Computed values

## Sc3Pd (space group Cmcm)
r2SCAN results
ρ: 4.585 g/cc
mean nearest-neighbour distance: 2.771 Å
a-axis lattice constant: 3.498 Å
unit-cell parameter b: 11.61 Å
c-axis lattice parameter: 8.607 Å
mean distance d_avg of the 6 nearest atoms from the Pd site: 2.780 Å

## MgMn4Se2Te3 (space group I-4m2), spins alternating (100) planes
r2SCAN results
ρ: 4.468 g/cc
mean nearest-neighbour distance: 2.631 Å

## SrNi2SiGe (space group I4mm)
PBEsol results
ρ: 6.072 g/cc
mean nearest-neighbour distance: 2.483 Å
a-axis lattice constant: 4.077 Å
c-axis lattice parameter: 10.06 Å
mean distance d_avg of the 4 nearest atoms from the Ni site: 2.324 Å

## Zr4FeGa (space group P4/mcc)
r2SCAN results
ρ: 6.879 g/cc
mean nearest-neighbour distance: 2.696 Å
a-axis lattice constant: 6.497 Å
c-axis lattice parameter: 5.609 Å
mean distance d_avg of the 10 nearest atoms from the Fe site: 2.701 Å